Crystal & Space group & Method & Result \\
\hline
Ca5VO6 & C2/m, monoclinic & DFT (r2SCAN) & maximum magnetic moment on an individual atom 2.26 μB; saturation magnetisation μ_0M_s 0.00 T; energy of the lowest non-ferromagnetic order relative to the ferromagnetic state -11 meV per magnetic atom \\
NaScHfO4 & Pmc21, orthorhombic & r²SCAN+rVV10 & crystal density 6.19 g/cc; formation energy ΔEcp relative to the most competing phases 14 meV per atom; energy of cohesion 6.81 eV/atom \\